Calculated properties

* tungsten molybdenum sulfide WMo2S6 (space group P3m1, no. 156), +2% uniaxial strain along [11-20]: DFT (PBEsol) hole conductivity effective mass (directional harmonic mean) 0.621 m_0
* ordered Ge0.75Si0.25O2 (space group C2, no. 5): r2SCAN meta-GGA hole conductivity effective mass (directional harmonic mean) 2.693 m_0
* Al1 As2 Ga2 P1 (space group I-4m2, no. 119): PBE+D3 hole conductivity effective mass (directional harmonic mean) 0.163 m_0, Voigt–Reuss–Hill shear modulus 44.12 GPa, Hill Young's modulus E_H 109.6 GPa, C11 138.5 GPa, C12 24.02 GPa
* yttrium scandium aluminum nitride YScAl2N4 (space group Pmm2, no. 25), -2.25% biaxial strain in the (100) plane: DFT (PBE) hole conductivity effective mass (directional harmonic mean) 0.473 m_0, E_strain 16.89 meV per atom, ⟨σ_∥⟩ (tension positive) -11.19 GPa
* strontium hafnium tin oxide Sr3Hf2SnO9 (space group P-3m1, no. 164): DFT (PBEsol) (remark: doubtful) hole conductivity effective mass (directional harmonic mean) 1.158 m_0
* cubic perovskite lead metastannate: vdW-DF-C09 (remark: doubtful) hole conductivity effective mass (directional harmonic mean) 1.553 m_0
* ZrGeO4 (zirconium germanate) (space group I-4m2, no. 119): DFT (PBE) (remark: doubtful) hole conductivity effective mass (directional harmonic mean) 6.454 m_0
* N1 Nb1 O3 Ti1 (space group P21, no. 4), on the lattice of ZrNbNO3: DFT (PBEsol) (remark: doubtful) hole conductivity effective mass (directional harmonic mean) 1.270 m_0
* SnI2 (tin(II) iodide), sheet, on the lattice of GeI2: DFT-LDA hole conductivity effective mass (directional harmonic mean) 0.693 m_0
* O8 Si2 Sn1 Ti1 (space group Immm, no. 71), on the lattice of SnGeSi2O8: DFT (PBE) hole conductivity effective mass (directional harmonic mean) 1.742 m_0
* ordered Hf0.5Zr0.5O2 (space group Pc, no. 7), +2% biaxial strain in the (100) plane: DFT-LDA hole conductivity effective mass (directional harmonic mean) 1.311 m_0, E_strain 10.81 meV per atom, ⟨σ_∥⟩ (tension positive) 7.859 GPa
* ordered Mg0.375Zn0.625O (space group Pm, no. 6): DFT (PBEsol) hole conductivity effective mass (directional harmonic mean) 0.799 m_0
* Ge1 O2 Pb1 (space group Cm, no. 8), at 8 GPa: DFT-LDA hole conductivity effective mass (directional harmonic mean) 2.051 m_0
* Zr3GeO8 (space group P2/m): SCAN hole conductivity effective mass (directional harmonic mean) 1.950 m_0
* ordered In0.5Ga0.5P (space group Cm, no. 8), at 2 GPa: r2SCAN meta-GGA hole conductivity effective mass (directional harmonic mean) 0.219 m_0
* O2 Sc2 Se1 (space group I4/mmm, no. 139): DFT (PBEsol) hole conductivity effective mass (directional harmonic mean) 0.483 m_0
* Mg3Zn5S8 (space group Pm), +1% biaxial strain in the (100) plane: DFT-LDA hole conductivity effective mass (directional harmonic mean) 0.511 m_0, E_strain 1.355 meV per atom, ⟨σ_∥⟩ (tension positive) 1.188 GPa
* ordered In0.5Al1.5O3 (space group Cm, no. 8), on the lattice of InGa3O6: DFT (PBEsol) (remark: doubtful) hole conductivity effective mass (directional harmonic mean) 1.013 m_0
* Pb2ZrSnO6 (space group P4/mmm): DFT (PBE) (remark: doubtful) hole conductivity effective mass (directional harmonic mean) 1.671 m_0
* InS, sheet, +2.4% uniaxial strain along a shortest lattice vector, other dimensions held: AM05 (remark: doubtful) hole conductivity effective mass (directional harmonic mean) 3.421 m_0
* ordered GeS0.25Se0.75 (space group Pm, no. 6), at 4 GPa: rev-vdW-DF2 (remark: doubtful) hole conductivity effective mass (directional harmonic mean) 0.330 m_0
* indium gallium aluminum nitride InGaAlN3 (space group P3m1, no. 156): DFT-LDA (remark: doubtful) hole conductivity effective mass (directional harmonic mean) 0.400 m_0
* Rb2LiBiCl6 (space group P4/mmm), on the lattice of Cs2LiBiCl6: DFT-LDA hole conductivity effective mass (directional harmonic mean) 0.215 m_0
* Ge1 O16 Ti1 Zr6 (space group C2, no. 5), -3.6% biaxial strain in the (001) plane: DFT (PBE) hole conductivity effective mass (directional harmonic mean) 2.022 m_0, E_strain 20.74 meV per atom, ⟨σ_∥⟩ (tension positive) -8.731 GPa